DFT results

Crystal  Space group  Functional  Remark  Result  observed
SrTeO₃  C2  r2SCAN meta-GGA  -  spontaneous polarisation 3.3 μC/cm²; switching barrier upper bound 15.7 meV/atom; polar well depth upper bound 15.7 meV/atom; ideal switching field upper bound 63.1 MV/cm; non-polar reference's energy above the crystal 15.7 meV/atom  SrTeO3 (phase not stated): spontaneous polarisation 3.8 μC/cm²
ordered In₀.₅Ga₀.₅N  Pmc2₁  r2SCAN meta-GGA  -  spontaneous polarisation 119 μC/cm²; switching barrier upper bound 216 meV/atom; polar well depth upper bound 216 meV/atom; ideal switching field upper bound 37.3 MV/cm; non-polar reference's energy above the crystal 216 meV/atom  -
Hg₂ZnS₃  Cmc2₁  r2SCAN meta-GGA  -  spontaneous polarisation 55.3 μC/cm²; switching barrier upper bound 122 meV/atom; polar well depth upper bound 122 meV/atom; ideal switching field upper bound 23.2 MV/cm; non-polar reference's energy above the crystal 122 meV/atom  -
BaTiO3  Amm2  r2SCAN meta-GGA  -  spontaneous polarisation 43.6 μC/cm²; switching barrier upper bound 8.3 meV/atom; polar well depth upper bound 8.3 meV/atom; ideal switching field upper bound 3.6 MV/cm; non-polar reference's energy above the crystal 8.3 meV/atom  spontaneous polarisation 36 μC/cm² (orthorhombic perovskite)
SrCu2GeS4  P3221  r2SCAN meta-GGA  -  spontaneous polarisation 0.0 μC/cm²  -
Sr₂MoO₅  P1  r2SCAN meta-GGA  -  spontaneous polarisation 15.5 μC/cm²; switching barrier upper bound 17.8 meV/atom; polar well depth upper bound -0.4 meV/atom; ideal switching field upper bound 41.6 MV/cm; non-polar reference's energy above the crystal -0.4 meV/atom  -
Ca₂ZnCrN₄  Pmn2₁  r2SCAN meta-GGA  -  spontaneous polarisation 11.9 μC/cm²; switching barrier upper bound 1.5 meV/atom; polar well depth upper bound 1.5 meV/atom; ideal switching field upper bound 2.3 MV/cm; non-polar reference's energy above the crystal 1.5 meV/atom  -
Na₄FeO₃  Cc  r2SCAN+U  -  spontaneous polarisation 24.6 μC/cm²; switching barrier upper bound 17.9 meV/atom  -
Zn₂MnTaO₆  P1  r2SCAN+U  -  spontaneous polarisation 55.0 μC/cm²; switching barrier upper bound 8.1 meV/atom  -
CaGa₄O₇  Pmn2₁  r2SCAN meta-GGA  -  spontaneous polarisation 83.4 μC/cm²; switching barrier upper bound 64.5 meV/atom; polar well depth upper bound -19.8 meV/atom; ideal switching field upper bound 30.1 MV/cm; non-polar reference's energy above the crystal -19.8 meV/atom  -
ordered MgSe₀.₇₅S₀.₂₅  Pmn2₁  r2SCAN+rVV10  -  spontaneous polarisation 51.5 μC/cm²; switching barrier upper bound 46.0 meV/atom; polar well depth upper bound 38.7 meV/atom; ideal switching field upper bound 19.6 MV/cm; non-polar reference's energy above the crystal 38.7 meV/atom  -
Sr₇Y₆SeF₃₀  R-3  r2SCAN meta-GGA  -  spontaneous polarisation 0.0 μC/cm²  -
wurtzite GaN  -  r2SCAN meta-GGA  -  spontaneous polarisation 134 μC/cm²; switching barrier upper bound 249 meV/atom; polar well depth upper bound 249 meV/atom; ideal switching field upper bound 42.9 MV/cm; non-polar reference's energy above the crystal 249 meV/atom  -
brownmillerite Sr₂In₂O₅  -  r2SCAN meta-GGA  -  spontaneous polarisation 35.6 μC/cm²; switching barrier upper bound 52.7 meV/atom; polar well depth upper bound 52.7 meV/atom; ideal switching field upper bound 23.6 MV/cm; non-polar reference's energy above the crystal 52.7 meV/atom  -
lithium niobate-type MgTiO₃  -  r2SCAN meta-GGA  -  spontaneous polarisation 109 μC/cm²; switching barrier upper bound 105 meV/atom; polar well depth upper bound 105 meV/atom; ideal switching field upper bound 23.8 MV/cm; non-polar reference's energy above the crystal 105 meV/atom  -
Pb3SnTe4  Pmn21  r2SCAN+rVV10  -  spontaneous polarisation 11.7 μC/cm²; switching barrier upper bound 1.1 meV/atom; polar well depth upper bound 1.1 meV/atom; ideal switching field upper bound 0.6 MV/cm; non-polar reference's energy above the crystal 1.1 meV/atom  -
macedonite (PbTiO₃)  -  r2SCAN meta-GGA  -  spontaneous polarisation 117 μC/cm²; switching barrier upper bound 29.7 meV/atom; polar well depth upper bound 29.7 meV/atom; ideal switching field upper bound 4.4 MV/cm; non-polar reference's energy above the crystal 29.7 meV/atom  spontaneous polarisation 75 μC/cm² (perovskite, 298 K)
Ba₂HfTiO₆  P4mm  r2SCAN meta-GGA  -  spontaneous polarisation 24.4 μC/cm²; switching barrier upper bound 10.9 meV/atom; polar well depth upper bound 10.9 meV/atom; ideal switching field upper bound 8.1 MV/cm; non-polar reference's energy above the crystal 10.9 meV/atom  -
KYSiS₄  P2₁  r2SCAN meta-GGA  -  spontaneous polarisation 10.1 μC/cm²; switching barrier upper bound 8.8 meV/atom; polar well depth upper bound 8.8 meV/atom; ideal switching field upper bound 8.7 MV/cm; non-polar reference's energy above the crystal 8.8 meV/atom  -
Ba5P2O2  Ima2  r2SCAN+rVV10  -  spontaneous polarisation 19.6 μC/cm²; switching barrier upper bound 32.8 meV/atom; polar well depth upper bound 32.8 meV/atom; ideal switching field upper bound 13.7 MV/cm; non-polar reference's energy above the crystal 32.8 meV/atom  -
Ba₅OSe₄  I4  r2SCAN+rVV10  -  spontaneous polarisation 9.8 μC/cm²; switching barrier upper bound 16.9 meV/atom; polar well depth upper bound 16.9 meV/atom; ideal switching field upper bound 12.8 MV/cm; non-polar reference's energy above the crystal 16.9 meV/atom  -
Zn7P10  Fdd2  r2SCAN meta-GGA  -  spontaneous polarisation 23.6 μC/cm²; switching barrier upper bound 22.4 meV/atom; polar well depth upper bound 22.4 meV/atom; ideal switching field upper bound 14.9 MV/cm; non-polar reference's energy above the crystal 22.4 meV/atom  -
CaMnOSe  Cmc21  r2SCAN meta-GGA  -  spontaneous polarisation 21.6 μC/cm²; switching barrier upper bound 49.1 meV/atom; polar well depth upper bound 49.1 meV/atom; ideal switching field upper bound 35.6 MV/cm; non-polar reference's energy above the crystal 49.1 meV/atom  -
SrAl₄O₇  Pmn2₁  r2SCAN meta-GGA  -  spontaneous polarisation 91.7 μC/cm²; switching barrier upper bound 69.8 meV/atom; polar well depth upper bound -10.3 meV/atom; ideal switching field upper bound 32.5 MV/cm; non-polar reference's energy above the crystal -10.3 meV/atom  -
HfZrO4  P21  r2SCAN meta-GGA  -  spontaneous polarisation 51.8 μC/cm²; switching barrier upper bound 27.9 meV/atom; polar well depth upper bound 18.9 meV/atom; ideal switching field upper bound 24.4 MV/cm; non-polar reference's energy above the crystal 18.9 meV/atom  -
Ca₂CdP₂  Cmc2₁  r2SCAN meta-GGA  -  spontaneous polarisation 14.2 μC/cm²; switching barrier upper bound 82.7 meV/atom; polar well depth upper bound 82.7 meV/atom; ideal switching field upper bound 66.3 MV/cm; non-polar reference's energy above the crystal 82.7 meV/atom  -
AgBiOS  Pcca  r2SCAN meta-GGA  -  spontaneous polarisation 0.0 μC/cm²  -
Ca₂AuN  R3m  r2SCAN meta-GGA  -  spontaneous polarisation 5.1 μC/cm²; switching barrier upper bound 34.5 meV/atom; polar well depth upper bound -6.2 meV/atom; ideal switching field upper bound 209 MV/cm; non-polar reference's energy above the crystal -6.2 meV/atom  -
Bi₂MgTiO₆  R3  r2SCAN meta-GGA  -  spontaneous polarisation 107 μC/cm²; switching barrier upper bound 59.1 meV/atom; polar well depth upper bound 37.3 meV/atom; ideal switching field upper bound 24.4 MV/cm; non-polar reference's energy above the crystal 37.3 meV/atom  -
h-TmMnO₃  -  r2SCAN+U  4f levels left out  spontaneous polarisation 8.2 μC/cm²; switching barrier upper bound 30.8 meV/atom  TmMnO3 (perovskite, Pnma): spontaneous polarisation 0.15 μC/cm² (approximate, E-type antiferromagnetic phase)
Cu₂SiO₃  Cmc2₁  r2SCAN meta-GGA  -  spontaneous polarisation 0.0 μC/cm²; switching barrier upper bound 9.9 meV/atom; polar well depth upper bound 9.9 meV/atom; non-polar reference's energy above the crystal 9.9 meV/atom  -
CuInS₂  Pna2₁  r2SCAN meta-GGA  -  spontaneous polarisation 60.6 μC/cm²; switching barrier upper bound 151 meV/atom; polar well depth upper bound 151 meV/atom; ideal switching field upper bound 31.5 MV/cm; non-polar reference's energy above the crystal 151 meV/atom  -